Simulation summary

r2SCAN run on La2ScAg2 (space group P4/mbm, no. 127) finished: σ_abs/V for a small spherical nanoparticle in water at λ = 400–700 nm = 26 μm²/μm³, σ_abs/V for a small spherical nanoparticle in water at λ = 700–1350 nm = 5.7 μm²/μm³
r2SCAN run on ScPt (space group Pnma, no. 62) finished: σ_abs/V for a small spherical nanoparticle in water at λ = 400–700 nm = 15 μm²/μm³, σ_abs/V for a small spherical nanoparticle in water at λ = 700–1350 nm = 7.0 μm²/μm³
r2SCAN run on Fe4NiPt5 (space group P4/mmm, no. 123) finished: σ_abs/V for a small spherical nanoparticle in water at λ = 400–700 nm = 12 μm²/μm³, σ_abs/V for a small spherical nanoparticle in water at λ = 700–1350 nm = 5.4 μm²/μm³
r2SCAN run on Sc3Ni7Ga2 (space group R-3m, no. 166) finished: σ_abs/V for a small spherical nanoparticle in water at λ = 400–700 nm = 18 μm²/μm³, σ_abs/V for a small spherical nanoparticle in water at λ = 700–1350 nm = 3.8 μm²/μm³
r2SCAN run on LaSc2Cu9 (space group P6_3/mmc, no. 194) finished: σ_abs/V for a small spherical nanoparticle in water at λ = 400–700 nm = 23 μm²/μm³, σ_abs/V for a small spherical nanoparticle in water at λ = 700–1350 nm = 4.2 μm²/μm³
r2SCAN run on Zr5MoZn4 (space group P4/mmm, no. 123) finished: σ_abs/V for a small spherical nanoparticle in water at λ = 400–700 nm = 12 μm²/μm³, σ_abs/V for a small spherical nanoparticle in water at λ = 700–1350 nm = 5.2 μm²/μm³
r2SCAN run on alpha-tin (space group Fd-3m, no. 227) finished: σ_abs/V for a small spherical nanoparticle in water at λ = 400–700 nm = 9.2 μm²/μm³, σ_abs/V for a small spherical nanoparticle in water at λ = 700–1350 nm = 3.4 μm²/μm³
r2SCAN run on ZrNi2Pt (space group I-4m2) finished: σ_abs/V for a small spherical nanoparticle in water at λ = 400–700 nm = 9.5 μm²/μm³, σ_abs/V for a small spherical nanoparticle in water at λ = 700–1350 nm = 4.5 μm²/μm³